| crystal | symmetry | case | functional | remark | result |
|---|---|---|---|---|---|
| amorphous SiO2 with 4.1 OH per nm² | - | reaction [C4H11O2Si]* + Mo(CO)6 → [C4H11O2Si]Mo(CO)5* + CO at a full inhibitor layer of butyltrihydroxysilane (bound by Si(nBu)(OH)3 + H* → SiC4H11O2* + H2O; 2.8 per nm²), 1.45 nm² cell | HSE06-D3(BJ)//r2SCAN+rVV10 | not checked against measurements; an unconfirmed saddle; one patch of a glass that a learned potential made; the slab has a lower form | transition-state energy relative to the separated reactants 0.77 eV; reaction barrier from the adsorbed state 1.48 eV |
| amorphous In-Ga-Zn-O (In:Ga:Zn = 5:1:6) | - | O atom (bonded to 1 In and 3 Zn; 3.29 Å from the defect) at an O vacancy holding two H (charge +2; as one H on metal and a hydroxyl; the missing O was bonded to 1 In and 3 Zn; nearest metals Zn at 1.8 Å, In at 2.0 Å, Zn at 2.4 Å, Zn at 2.4 Å and In at 3.6 Å) | r2SCAN meta-GGA | not checked against measurements; a learned potential made the glass; includes a lasting rearrangement of the glass; without the cell's charged background, about 0.2 eV higher per unit of positive charge; with the core hole its sign may differ | ΔEB(O 1s, initial state) with respect to the pristine-film O average 0.19 eV; initial-state O 1s core-level binding energy shift relative to the same atom in the defect-free structure -0.23 eV |
| 4H-SiC(0001) with all other sites capped by H | - | reaction SiH2(g) + CH3* → CH2(SiH3)* (insertion in a surface bond) at a surface Si atom, H on an adjacent Si, 0.98 nm² surface cell | RPBE//r2SCAN+rVV10 | not checked against measurements | energy barrier measured from the adsorbed state 0.83 eV; ΔE‡_rev 2.71 eV |
| Ga-Ta co-doped m-Hf0.5Zr0.5O2 (P21/c), 3.12 cat% Ga and 3.12 cat% Ta | - | zero pressure, one Hf15Zr15GaTaO64 SQS | DFT (PBEsol) | not checked against measurements | shortest lattice parameter of the pseudocubic cell 5.103 angstrom; intermediate pseudocubic lattice parameter 5.171 angstrom; largest of the three pseudocubic cell lengths 5.287 angstrom |
| amorphous InZnO_x (In/Zn = 1/5) | - | O atom (bonded to 4 Zn; 3.25 Å from the defect) at an O vacancy holding two H (charge +2; as one H on metal and a hydroxyl; the missing O was bonded to 3 In; nearest metals In at 2.1 Å, In at 2.2 Å, In at 2.9 Å, Zn at 3.5 Å and In at 3.6 Å) | r2SCAN meta-GGA | not checked against measurements; a learned potential made the glass; without the cell's charged background, about 0.2 eV higher per unit of positive charge; with the core hole its sign may differ | ΔEB(O 1s, initial state) with respect to the pristine-film O average 0.22 eV; initial-state O 1s core-level binding energy shift relative to the same atom in the defect-free structure 0.15 eV |
| first transition state in the aqueous cleavage of the Si-B bond of SiH2(OH)-BH3⁻ (a cluster model of boron-doped silicon) by HF | - | 3 further explicit waters, etchant at 1 mol/L, direct path with no adduct; at this point: H transfer | ωB97M-V/SMD//B3LYP-D4 | - | bond order (Wiberg) of the Si–B linkage to the departing fragment 0.96; IAO partial charge of the central Si 0.99 e; IAO charge on the leaving B -0.59 e |
| CH3F on clean W(110) | - | 0.88 intact molecules per nm² | r2SCAN+rVV10 | - | total Bader charge summed over the adsorbate atoms, net of nuclear charge -0.04 e; work function shift upon adsorption -0.72 eV |
| CH2C(C)O* → CH2CO* + C* on Ru(10-15) | - | - | harmonic transition-state theory on rev-vdW-DF2 | this method missed its lab check on barriers | log10 of the forward rate constant in s⁻¹ at 200 °C -1.5; log10 of the forward rate constant in s⁻¹ at 300 °C 1.2; log10 of the forward rate constant in s⁻¹ at 400 °C 3.1; log10 of the reverse reaction rate per site in s⁻¹ at unit coverages and 300 °C 5.4 |
| gas-phase reaction GaH2(NMe2) → GaH2 + NMe2 | - | - | PBE0-D3(BJ) | - | initial-state Ga-N bond length for the ligand that is lost 1.810 angstrom; total Mayer-Wiberg bond order to the leaving ligand 1.08; relaxed force constant of the bond that breaks 375 N/m; sum of Bader atomic charges over the leaving ligand in the reactant -0.52 e; vertical electronic dissociation energy (unrelaxed fragments) 344 kJ mol⁻¹ |
| the reaction CCHC* → CHC* + C* on Rh(111) precovered with 13.9 O per nm² | - | 1.01 nm² cell | r2SCAN+rVV10//rev-vdW-DF2 | not checked against measurements; the surface itself rearranges; the layer rearranges into a higher form than its reference, and a lower one may exist; an adsorbed state may be short-lived; an adsorbed atom has sunk below the surface; the slab's lower magnetic state isn't used | ΔrE for separately adsorbed species -0.24 eV |
| a free-standing (110) film of 8 cation layers cut from cubic (fluorite, Fm-3m) CeO2 | - | with 1 × (O replaced by 2 Cl) on each face per 42 Å² cell | r2SCAN on r2SCAN+rVV10 geometries | not checked against measurements | surface energy σ (mean of both faces, relative to the crystal and free HCl and H2O at 0 K) 0.41 J m⁻²; energy relative to the bulk cubic (fluorite, Fm-3m) phase and free HCl and H2O at 0 K 132.7 meV per cation; reaction energy relative to the bare film per O replaced by 2 Cl, consuming HCl and releasing H2O (negative if favorable) -2.103 eV; size of the vacuum-level shift from one face to the other 0.00 eV |
| TiSi2 (titanium disilicide) | Fddd, orthorhombic | stacking fault with (001) as the fault plane, R = 1/4[110], b < a < c setting | RPBE on r2SCAN geometries | the same calculation in r2SCAN missed its lab check | fault energy per unit area 164 mJ/m² |
| monoclinic ZrO2 | P21/c | Ga on Zr's site, charge -1 | r2SCAN meta-GGA | such values missed their lab check, which had only other elements | Zr 3d XPS binding energy shift from the pristine host (initial-state approximation, one atom 3.2 Å away from the defect center) -0.28 eV; initial-state Zr 3d core-level binding-energy shift relative to the perfect crystal, averaged over 2 atoms 3.4 Å from the defect center -0.21 eV; initial-state Zr 3d core-level binding energy shift relative to pristine bulk for an atom 3.5 Å from the defect center (3rd highest value among 3 inequivalent site types at that distance) -0.36 eV; initial-state ΔEB(Zr 3d) w.r.t. perfect crystal (one atom at r = 3.5 Å from defect center, 2nd highest value of 3 site types at this r) -0.27 eV; zirconium 3d initial-state core-level shift (CLS) in binding energy with respect to the pristine crystal, for the one atom with the highest value among 3 inequivalent types 3.5 Å from the center of the defect -0.18 eV; Zr 3d XPS binding energy shift from the pristine host (initial-state approximation, one atom 3.7 Å away from the defect center) -0.33 eV |
| scission of surface-bound COH into surface-bound OH and a carbon adatom on the Al termination of Al3Ti(110) | - | - | r2SCAN+rVV10//rev-vdW-DF2 | not checked against measurements | ΔrE for separately adsorbed species -1.44 eV |
| amorphous In-Zn oxide (In:Zn = 5:1) | - | In atom (bonded to 6 O; 2.88 Å from the defect) at interstitial H (charge -1; as a hydroxyl; nearest metals In at 2.6 Å, In at 2.7 Å, In at 2.8 Å, In at 2.9 Å and In at 2.9 Å) | r2SCAN meta-GGA | such values missed their lab check, which had only other elements; a learned potential made the glass; it may ionize in a larger cell; metals trap two of the electrons, and in HSE06 such forms are almost never as stable as charge +1; includes a lasting rearrangement of the glass | ¹¹⁵In C_Q 202 MHz; asymmetry parameter η of the electric field gradient tensor 0.36 |
| wurtzite aluminum nitride | P63mc, hexagonal | Ga dopant on an Al site adjacent to a vacancy on the N sublattice, charge +1, atom: Al with 3 N at 1.86 to 1.87 Å, 2.0 Å from the defect | r2SCAN ΔSCF | such values missed their lab check, which had only other elements | Al 2p core-level binding energy shift from the defect-free crystal 0.79 eV; Al 2p BE shift due to initial-state effects, relative to the perfect lattice 1.16 eV; final-state term of the Al 2p CLS (referenced to the defect-free bulk) -0.37 eV |